Ce1 Hf7 O16 (space group P1̄, no. 2); r2SCAN; r2SCAN gap without the coupling: 2.30 eV
B1 Mn2 Pd6 (space group P4/mmm, no. 123); r2SCAN; absorption of a small sphere in water (400 to 700 nm): 17 μm²/μm³; absorption of a small sphere in water (700 to 1350 nm): 3.6 μm²/μm³
Ag3 Mg4 (space group R3̄, no. 148); r2SCAN; mean interband ε2 from 800 to 2500 nm: 16
Ba1 La2 Pt1 Te5 (space group P4/mbm, no. 127); r2SCAN+rVV10; volume: 33 Å³/atom